- Mo(110), with half a layer of O in threefold hollows (2×1), O atom (bonded to H and O, and to Mo of the surface; donating an H bond to O) of intact adsorbed H2O2, coverage 0.89 per nm²: r2SCAN on r2SCAN+rVV10 geometries (remark: at best metastable, as a reacted form is lower) Bader charge of O (ground state) -0.67 e, Bader charge of O (with the core hole, counting its charge) -0.60 e, adsorbate's gain of Bader electrons with the core hole (which overstates the charge transfer) 0.90
- amorphous SiO2 with 4.1 F per nm², O atom (in Cl3MoO; bonded to Mo) of reacted MoOCl4 (split into Cl3MoO (on O) and Cl (on Si)), coverage 0.69 per nm²: r2SCAN on r2SCAN+rVV10 geometries (remark: one small patch, and a learned potential made the glass; the surface is metastable, as it has a lower form; other products may be lower) Bader charge of O (ground state) -0.65 e, Bader charge of O (with the core hole, counting its charge) -0.44 e, adsorbate's gain of Bader electrons with the core hole (which overstates the charge transfer) 0.22
- hydroxyl-terminated α-Al₂O₃(0001) at a bridging OH coverage of 15.3 nm⁻², O atom (in C2H6AlO3; bonded to C and O; accepting an H bond from O) of the adsorbed product of the step O-AlMe2* + O3 → O-AlMe(CH2-OOOH)* (earlier: AlMe3 monomer binds at O-H and loses Me as CH4), at a coverage of 0.73/nm²: r2SCAN on r2SCAN+rVV10 geometries (remark: the product may have lower forms) Bader charge of O (ground state) -0.59 e
- monoclinic HfO2 (P21/c), Zr on Hf's site next to interstitial H, charge -1, atom: O with 3 Hf at 2.09 to 2.29 Å and 1 Zr at 2.26 Å, 2.2 Å from the defect: DFT (r2SCAN) Bader charge of O (ground state) -1.34 e, change in the Bader charge of O (from the perfect crystal) 0.01 e
- amorphous InGaZnO₄ surface at a coverage of 6.9 OH per nm², surface O atom (bonded to Ga and Zn, and to Ga of the adsorbate; 0.6 Å below the adsorbate-free surface's top heavy atom) beside reacted GaMe3 (split into C2H6Ga (on O) and CH3 (on Ga)), at a coverage of 0.86/nm²: r2SCAN on r2SCAN+rVV10 geometries (remark: one small patch, and a learned potential made the glass; the surface is metastable, as it has a lower form; other products may be lower) Bader charge of O (ground state) -1.28 e, Bader charge of O (with the core hole, counting its charge) -0.78 e
- HfZrO4 (Pc), Ga on Hf's site next to interstitial H, polar orthorhombic phase, Hf and Zr in alternate (001) planes, charge 0: DFT (r2SCAN) Bader charge of O (one atom 5.1 Å from the defect's centre) -1.33 e
- bare RuAl(110), O atom (in C4H10AlO; bonded to C and Al, and to Al of the surface) of reacted AlMe2(OiPr) (split into C4H10AlO (on Al and Ru) and CH3 (on Ru)), coverage 1.00 per nm²: r2SCAN on r2SCAN+rVV10 geometries (remark: other products may be lower) Bader charge of O (ground state) -1.47 e, Bader charge of O (with the core hole, counting its charge) -0.88 e, adsorbate's gain of Bader electrons with the core hole (which overstates the charge transfer) 0.45
- bare W(110) surface, O atom (bonded to C, and to 2 W of the surface; one of 2 alike) of intact adsorbed tricarbonyl(2,3-dimethylbutadiene)ruthenium, at a coverage of 0.88/nm²: r2SCAN on r2SCAN+rVV10 geometries (remark: at best metastable, as a reacted form is lower) Bader charge of O (ground state) -1.15 e, Bader charge of O (with the core hole, counting its charge) -0.76 e, adsorbate's gain of Bader electrons with the core hole (which overstates the charge transfer) 0.79
- monoclinic ZrO₂, Nᵢ center, defect charge -1, O site with CN = 3, host d(O–Zr) = 2.05–2.16 Å: DFT (r2SCAN) Bader charge of O (one atom 3.5 Å from the defect's centre) -1.29 e, Bader charge of O (one atom 3.6 Å from the defect's centre) -1.35 e, Bader charge of O (one atom 4.4 Å from the defect's centre) -1.36 e
- rhombohedral LaAlO3 (R-3c), N on O's site, charge +3: DFT (r2SCAN) Bader charge of O (one atom 3.4 Å from the defect's centre) -1.58 e, Bader charge of O (one atom 4.4 Å from the defect's centre) -1.57 e
- antiferrodistortive SrTiO₃, Hᵢ-V_Sr associate, charge -1, atom: O with 1 H at 0.97 Å, 2 Ti at 2.11 Å and 2 Sr at 2.78 to 2.80 Å, 1.0 Å from the defect: DFT (r2SCAN) Bader charge of O (ground state) -1.36 e, change in the Bader charge of O (from the perfect crystal) -0.05 e
- one oxygen atom introduced into the amorphous Ru₅₀Ta₅₀ structure, in one simulation cell, at the energetically most favorable site, 2.04, 2.10, 2.11 and 2.13 Å from neighboring Ta atoms: DFT (r2SCAN) (remark: a learned potential made the glass) Bader charge of O -1.33 e, rough partial volume of O 6.6 Å³, largest displacement of a host atom (one of Ru) 0.18 Å